DFT results

DFT (LDA) predicts that an isolated sheet of monoclinic SnHfSe3 (space group P21/m) (2L) has an E_vac − E_CBM of 5.08 eV. DFT-HSE06 gives tetragonal Pt4Ni3Sn (space group I4/mmm) (remark: doubtful: the run may have ended in a false, metastable or unconverged electronic or spin state) a D(E) averaged from about 0.2 eV below to about 0.2 eV above EF of 0.313 states/eV per atom, a spin polarization around the Fermi energy of -40.35 % and a maximum local spin moment of 1.258 μ_B. r²SCAN+D3(BJ)-ATM predicts that a (001)-oriented orthorhombic NbVMo3 surface (space group Cmcm) (4.4 Å slab) has a work function of 4.49 eV. r²SCAN+rVV10 gives a (010)-oriented surface of monoclinic AgMnO4 (silver permanganate) (space group P21/c) (8.3 Å slab) a valence band maximum below the vacuum level of 6.66 eV. r²SCAN+SOC gives NbVMo2 (space group Fm-3m) a D(E) averaged from about 0.4 eV below to about 0.4 eV above EF of 0.725 states/eV per atom. DFT-PBEsol gives substitutional Mg on the Mn site in Heusler Co2MnGa (space group Fm-3m) (1 in every 8 substituted) a D(E) averaged from about 0.4 eV below to about 0.4 eV above EF of 0.741 states/eV per atom, a spin polarization around the Fermi energy of 54.03 %, a total spin magnetic moment of the cell of 27.68 μ_B and a maximum local spin moment of 2.695 μ_B. SevenNet-0 (machine-learned potential) gives a (001)-oriented orthorhombic Pd4Au surface (space group Immm) (6.9 Å slab) a surface energy per unit area of 1.57 J m-2. DFT-PBEsol predicts that tetragonal Li4MgZnCd2As4 (space group I-42m) has an electron effective mass m* of 0.06 m_e. r²SCAN+SOC predicts that substitutional Al on the Zn site in hexagonal BaPtZn (space group P63/mmc) (1 in every 12 substituted) has a D(E) averaged from about 0.4 eV below to about 0.4 eV above EF of 0.450 states/eV per atom. DFT (LDA) predicts that rhombohedral Os7Ru2As6 (space group R3) (remark: doubtful: it includes the strain energy of another functional's geometry) has a heat of formation of 0.51 eV per atom. DFT-r2SCAN gives tetragonal Nb2TaVGe4Sb4 (space group I4mm) a heat of formation of -0.27 eV per atom. DFT-r2SCAN gives monoclinic Mg4SnTe2Se3 (space group Cm) a mean atomic volume of 30.4 Å3/atom.